We ran vdW-DF3-opt2 on tetragonal CsIrP (#129) and found that its computed electronic band gap is 0.00 eV.

We ran DFT (r2SCAN) on tetragonal Ba₂Al₇Si (#115) and found that its net magnetization is 0.00 Bohr magnetons per atom.

We ran DFT (r2SCAN) on B8 BaO and found that its average volume per atom is 20.6 Å³ per atom.

When orthorhombic Sc₂Al₃ (110) (#43) is calculated with r²SCAN+rVV10, the surface energy is 1.61 J/m^2.